Simulation summary

Calculations on the rhombohedral Cd4ZnTe5 (01-120) surface [R3m] (outermost layer Cd4ZnTe5, subsurface Cd4ZnTe5, from the bulk band edges) with hybrid DFT (HSE06) yield an ionisation energy of 5.62 eV. Calculations on the orthorhombic InSbS3 (001) surface [Pnma] (outermost layer S, subsurface Sb, from the bulk band edges) with hybrid DFT (HSE06) yield an ionisation energy of 6.49 eV. Calculations on the (001) surface of La(H2PO2)3 [P-1] (ending in H2P over O, from the bulk band edges) with DFT (r2SCAN) yield an ionisation energy of 6.90 eV. Calculations on the (100) surface of half-Heusler YPdBi [F-43m] (ending in Pd over YBi, from the bulk band edges) with hybrid DFT (HSE06) yield an ionisation energy of 3.61 eV. With hybrid DFT (HSE06), we obtain for the (100) surface of YPtSb [F-43m] (ending in Pt over YSb, from the bulk band edges) an ionisation energy of 4.25 eV. Calculations on the orthorhombic barium aluminate (101) surface [P2_12_12_1] (outermost layer Ba4O4, subsurface O, from the bulk band edges) with DFT (r2SCAN) yield an ionisation energy of 5.06 eV. With DFT (r2SCAN), we obtain for the (11-20) surface of K2GeF6 [P63mc] (ending in 2 F over K2GeF2, from the bulk band edges) an ionisation energy of 9.31 eV. Calculations on the rhombohedral Y3Mn2Sb3O14 (10-14) surface [R-3m] (outermost layer a half layer of O, subsurface 2 O and YMn2Sb, from the bulk band edges) with r²SCAN+U yield an ionisation energy of 4.94 eV. With hybrid DFT (HSE06), we obtain for the trirutile Cr2TeO6 (001) surface (outermost layer CrO2, subsurface TeO2, from the bulk band edges) an ionisation energy of 6.26 eV. With r²SCAN+rVV10, we obtain for the orthorhombic scandium(III) telluride (001) surface [Immm] (outermost layer a half layer of Te, subsurface Sc, from the bulk band edges) an ionisation energy of 5.42 eV. With hybrid DFT (HSE06), we obtain for the (110) surface of GdO2 [C2/m] (ending in O over Gd, from the bulk band edges) an ionisation energy of 5.57 eV. Calculations on the monoclinic Cu2Al2Te3S (110) surface [C2] (outermost layer Te, subsurface Al, from the bulk band edges) with r²SCAN+rVV10 yield an ionisation energy of 5.33 eV. Calculations on the (10-1) surface of Sr2Cu2ZrS5 [C2/m] (ending in Cu over S, from the bulk band edges) with DFT (r2SCAN) yield an ionisation energy of 4.72 eV. Calculations on the orthorhombic SrAl2Te2Se2 (010) surface [Cccm] (outermost layer a half layer of Sr, subsurface Te, from the bulk band edges) with r²SCAN+rVV10 yield an ionisation energy of 4.45 eV. With DFT (r2SCAN), we obtain for the cubic In3AlP4 (210) surface [P-43m] (outermost layer P, subsurface 2 In, from the bulk band edges) an ionisation energy of 5.02 eV. With DFT (r2SCAN), we obtain for the monoclinic KSi2P3 (110) surface [C2/c] (outermost layer 2 P, subsurface 2 Si, from the bulk band edges) an ionisation energy of 4.83 eV.